Calculated properties

## α-cristobalite SiO2(101) surface, reconstructed and NH2-decorated, after 1.2 HF/nm² have adsorbed, cell area 1.63 nm²
HSE06//r2SCAN+rVV10 results
remark: the surface is metastable, as it has a lower form
shift of the vacuum level from the unmodified surface (against the potential deep in the slab): 0.35 eV

## cubic BN (F-43m) doped with Sn on 3.12% of the B sites (2.7×10²¹ cm⁻³), neutral dopants in a periodic supercell, undoped r2SCAN lattice parameters, without SOC
TASK on r2SCAN geometries results
remark: the same calculation in HSE06 missed its lab check
calculated change in the band gap (undoped host with as many electrons in jellium): -0.060 eV
optical effective mass (undoped host with as many electrons in jellium): 0.418 m_e
unscreened plasma energy (undoped host with as many electrons in jellium): 2.96 eV

## interfacial Mn in the Ir(111)/N-TaN(0001) coincidence interface (N-terminated TaN, WC structure type), 1 solute per 1.02 nm², 16:13 surface unit cell match, twist angle 13.9°, TaN strain 2.7% and 2.7%
PBEsol results
remark: the same calculation in r2SCAN missed its lab check; an idealized interface, with no sites tried inside the TaN; the fracture surfaces are metastable
Rice-Wang change in the work of separation per solute atom (negative if embrittling) (solute on the TaN fracture surface): 0.59 eV

## reaction PtO(Cp)* → PtO* + (Cp)* on Pt(111)
harmonic transition-state theory on optB88-vdW//rev-vdW-DF2 results
remark: the same calculation in rev-vdW-DF2 missed its lab check on barriers
log10 of the backward rate constant in s⁻¹ (300 °C, per site at unit coverages): 4.2

## the second intermediate in the aqueous cleavage of the Si-N bond of SiF3-NHSiF3 (a cluster model of silicon nitride) by HF, 3 further explicit waters, etchant at 1 mol/L, associative path; at this point: adduct
ωB97M-V/SMD//B3LYP-D4 results
Si-N Wiberg bond order (bond to the leaving group): 0.61
intrinsic atomic orbital charge on the central Si: 1.97 e
intrinsic atomic orbital charge on the leaving N: -1.23 e
Si-O Wiberg bond order (new bond): 0.33

## CHCHCHC* on Al/Cu-terminated θ-CuAl2(101)
rev-vdW-DF2 results
remark: this method missed its lab check
formation energy (against CH4(g) and H2(g)): 5.41 eV

## reaction Ir(MeCp)(cod)* → Ir(cyclo[CCH2CH2CHCHCH2CH2CH])(MeCp)* + H* on Ir(111) precovered with 7.4 O per nm², 1.61 nm² cell, cod: 1,5-cyclooctadiene
rev-vdW-DF2 results
remark: this method missed its lab check on clean surfaces' barriers; includes a transfer of charge that depends on the cell, and is probably overstated
activation barrier from the adsorbed reactant: 1.27 eV

## B interstitial at the coincidence-site interface between θ-CuAl2(001) (Al-terminated) and WC-type TaN(0001) (Ta-terminated), 1 solute per 1.08 nm², 3:15 surface unit cell match, twist angle 15°, TaN strain 0.1% and -3.7%
r2SCAN results
remark: not checked against measurements; an idealized interface, with no sites tried inside the TaN
segregation energy from an interstitial site in bulk CuAl2 (negative if bound) (most stable site): -0.61 eV

## a single Bi adatom at a close-packed step of fcc Co(100)
r2SCAN+rVV10 results
energy at the step's foot relative to the terrace: -0.527 eV

## amorphous Ga-Zn oxide (Ga:Zn = 5:1), O atom (bonded to 2 Ga and 1 Zn; 3.43 Å from the defect) at an O vacancy holding one H (charge +1; as H on metal; the missing O was bonded to 3 Ga; nearest metals Ga at 1.6 Å, Ga at 1.9 Å, Ga at 2.3 Å, Ga at 3.2 Å and Ga at 3.6 Å)
LAK on r2SCAN geometries results
remark: such values missed their lab check; a learned potential made the glass; includes a lasting rearrangement of the glass
quadrupole coupling C_Q of ¹⁷O: 4.38 MHz

## substrate-free Hf0.5Zr0.5O2 film 6 cation layers thick, cut parallel to the (100) plane of the antipolar Pbca crystal, 1 peroxo-type O adatom(s) per 27 Å² surface cell on each side, layer-by-layer Hf/Zr ordering, indices of the 10.0 × 5.2 × 5.1 Å bulk cell
one-shot HSE06 on r2SCAN+rVV10 orbitals and geometries results
remark: not checked against measurements
surface energy (mean of both faces, relative to the crystal and free O2 at 0 K): 2.00 J/m²
energy relative to the bulk monoclinic (P21/c) phase and free O2 at 0 K: 608.1 meV per cation
energy of the crystal that it was cut from relative to the bulk monoclinic (P21/c) phase: 54.8 meV per cation

## Si–N bond cleavage by aqueous OH⁻ in the silicon nitride cluster model Si(NH2)2F-NHSiH3, with 6 extra explicit water molecules and 1 M etchant, via an associative route
LC-ωPBE-D3(BJ)/SMD//B3LYP-D4 results
remark: this method missed its lab check
Gibbs energy of the reactant complex relative to the separated reactants (25 °C): 28.0 kJ/mol
Gibbs energy of the first transition state relative to the separated reactants (Si-O forms and H transfer, 25 °C): 51.3 kJ/mol
Gibbs energy of the first intermediate relative to the separated reactants (adduct, 25 °C): -17.6 kJ/mol
Gibbs energy of the second transition state relative to the separated reactants (H transfer, 25 °C): 13.3 kJ/mol
Gibbs energy of the second intermediate relative to the separated reactants (adduct, 25 °C): 9.9 kJ/mol
Gibbs energy of the product complex relative to the separated reactants (25 °C): -50.3 kJ/mol

## an α-In2Se3-type monolayer of Ga2S2Se (S-Ga-Se-Ga-S from the bottom), in a form with sixfold metals and the middle anion centred (AbCaB), on the polar form's lattice
r2SCAN results
remark: not checked against measurements
energy relative to the polar form: 365.54 meV per 5-atom cell

## beta-Si3N4, Si–Mg defect pair (Si_N–Mg_Si), 3-coordinate N site, mean N–Si bond length 1.73 Å, spin-only moments 1 μB (charge +2) and 0 μB (charge +1), charge +2 in a higher-lying local minimum
r2SCAN results
remark: this method missed its lab check
transition level above valence band (+2/+1): 0.95 eV
transition level below conduction band (+2/+1): 4.04 eV

## thermal ALD of NiAl on Al-terminated NiAl(100) from Ni(EtCp)2, then Al(C2H5)3, doses: 10 Pa for 2 s then 100 Pa for 10 s, with 5 s purges
a mean-field microkinetic model on rev-vdW-DF2 (worse than guessing on published processes) results
remark: this model missed its lab check; the model has no sink for the precursor's carbon, so any that stays limits growth; no growth of NiAl; that may be false, as this functional puts deposition too far uphill; the co-reactant alone keeps depositing its own metal
net Al growth per cycle (100 °C): 0.042 atoms/nm²
net Ni growth per cycle (100 °C): 0.00 atoms/nm²

## alpha-AlF3 [R-3c, #167], Au interstitial (Au_i)
r2SCAN results
Bader charge of the Au atom (defect charge +2): 1.28 e
Bader charge of the Au atom (defect charge +1): 0.70 e
Bader charge of the Au atom (defect charge 0): 0.07 e

## orthorhombic IrSi [Pnma, #62], vacancy-mediated Rh diffusion, Rh_Si + V_Si start, lowest-energy pair with Rh on the Ir site, axes b < a < c
optB86b-vdW on r2SCAN geometries results
remark: not checked against measurements; the host rearranges differently round the pair and the lone vacancy
solute-vacancy binding energy (positive if they attract): 0.60 eV

## 4H-SiC(11-20) surface covered with H atoms, reaction Al(CH3)3(g) + H* → Al(CH3)2* + CH4(g) (exchange with a surface group; the two bonds swap partners) at a surface Si atom, simulation cell of area 1.07 nm²
RPBE//r2SCAN+rVV10 results
remark: not checked against measurements
activation barrier (from the adsorbed state): 1.74 eV
transition-state energy (relative to the separated reactants): 1.93 eV
reverse barrier (from the adsorbed products): 1.53 eV
overall barrier (largest rise from any state to a later one, desorption included): 1.93 eV

## In-Zn-O in the amorphous phase (In:Zn at. ratio 1:5), Zn atom (bonded to 4 O; 3.70 Å from the defect) at an O vacancy (charge +2; the missing O was bonded to 2 In and 2 Zn; nearest metals Zn at 2.0 Å, In at 2.4 Å, Zn at 2.6 Å, In at 2.9 Å and Zn at 3.3 Å)
r2SCAN results
remark: such values missed their lab check; a learned potential made the glass
quadrupole coupling C_Q of ⁶⁷Zn: -12.1 MHz
field-gradient asymmetry η: 0.67

## monoclinic InGaZnO4 [P2/m, #10], N–Mg defect pair (N_O–Mg_Zn), ordered-cation cell, O site, neighbours 2 Ga + 2 Zn, d_avg = 2.03 Å, M = 1 μB (q = +2), M = 0 μB (q = +1), metastable at q = +2
DD-r2SCAN results
remark: one charge is never the lowest (negative U); the pair isn't bound at some charges
mass-weighted displacement ΔQ between the charge states (+2/+1): 2.82 amu^½ Å
largest displacement of an atom between the charge states (+2/+1): 0.20 Å

## reaction of PtCl2(CO)2 with PH3 to form Pt(PH2)Cl(CO)2 and HCl in the gas phase
r2SCAN-D4 on a saddle from the learned potential OrbMol-v2 results
remark: not checked against measurements; DFT didn't confirm this saddle
transition-state electronic energy relative to the separated reactants (singlet path, step 1 of 2): 9.0 kJ/mol
transition-state electronic energy relative to the separated reactants (singlet path, step 2 of 2): 61.7 kJ/mol

## C [Fd-3m], Be on C's site next to Sn on C's site, charge +1, spin 1/2, about Cs symmetry
PBEsol on HSE06 geometries results
net spin on all the Be atoms: 0.02 electrons
net spin on all the C atoms: 0.95 electrons
net spin on all the Sn atoms: 0.03 electrons

## reaction MoO2(acac)2* → MoO2(CH3C(O)CC(CH3)O)(acac)* + H* on Mo(110) precovered with 5.7 CH3 per nm², 1.75 nm² cell, acac: acetylacetonate
harmonic transition-state theory on r2SCAN+rVV10//rev-vdW-DF2 results
remark: the same calculation in rev-vdW-DF2 missed its lab check on clean surfaces' barriers; may be too fast, as any rise to the separated fragments isn't counted
log10 of the forward rate constant in s⁻¹ (200 °C): 7.7
log10 of the forward rate constant in s⁻¹ (300 °C): 8.7
log10 of the forward rate constant in s⁻¹ (400 °C): 9.4
log10 of the reaction probability per collision from the gas (300 °C, if the layer doesn't block it): 0.0

## amorphous SiCN:H with a hydrogen content of 21 at.% (simulation cell Si46N32C26H28), reaction Si-H + HBr → Si-Br + H2 of one molecule with one Si-H bond, at one 1.5 Å bond picked as typical, with the attacked Si bonded to H at 1.50, C at 1.82, C at 1.84 and C at 1.88 Å, and the leaving H to 1 Si, at the transition state
r2SCAN+rVV10 results
remark: the glass is a bond-switching model; other bonds change too
imaginary wavenumber with the rest of the glass held still: 344 cm-1
distance from the attacked Si to the leaving H: 1.80 Å
distance from the attacked Si to the molecule's Br: 3.36 Å
distance from the molecule's Br to the transferred H: 1.92 Å
distance from the leaving H to the transferred H: 0.83 Å